First-principles data

WMoSe₄ (space group Pmma) by rev-vdW-DF2 -> V/N 21 Å^3/atom
ScAl3N4 (space group Cm) by PBEsol -> minimum interatomic distance 1.863 Å
calcium selenate (space group I4₁/a), neutral Ca vacancy defect, 24-atom cell, from the pure elements by MACE-MPA-0 (machine-learned potential) -> formation energy 10.6 eV
CuZn (space group R3̄m) by r2SCAN -> electronic density of states near the Fermi level (within about 0.4 eV) 0.263 states/eV per atom